First-principles data

AlP (#136) was studied in r²SCAN, where its maximum phonon frequency equals 521 cm^-1, its highest zone-centre LO frequency equals 521 cm^-1, its DOS-weighted average phonon frequency ωav equals 302 cm^-1, its Debye temperature from the mean phonon frequency equals 579 K, its maximum phonon gap width Δω_max equals 0 cm^-1 and its energy of zero-point lattice vibrations equals 56.1 meV per atom. Measurements on AlP (F-43m) find a Debye temperature of 687 K (300 K). Measurements on AlP (zincblende, F-43m) find a zone-centre LO phonon of 62.1 meV.
Within r2SCAN + SOC, holes in Sr2Cu2O5 (Pbam) (remark: The undoped crystal's own electrons and holes change the coefficient by 10 μV/K or more up to 10²¹ per cm³ at 300 K, up to 10²¹ at 600 K and up to 10²¹ at 900 K, and the second set's often at heavier doping and lower temperature too. Those values, of which some even have their sign reversed, hang on the overlap, and on giving electrons and holes the same relaxation time. r2SCAN can close a real gap. HSE06 gives these bands a gap of 0.29 eV) is found to have a S (600 K, doping 1e+18 cm⁻³) of -26 μV K⁻¹, a S (600 K, doping 1e+19 cm⁻³) of -26 μV K⁻¹, a S (600 K, doping 1e+20 cm⁻³) of -25 μV K⁻¹ and a S (600 K, doping 1e+21 cm⁻³) of -11 μV K⁻¹.